Li4Dy3ScSe8 (R-3m) / r²SCAN / electron DOS effective mass 0.68 m_0 / effective density of states in the conduction band at room temperature 1.4e+19 per cm³ / energy distance from the lowest conduction band to the next 0.04 eV / hole eff. mass 0.78 m_0 / hole density-of-states effective mass 2.3 m_0 / effective density of states for holes at room temperature 8.6e+19 per cm³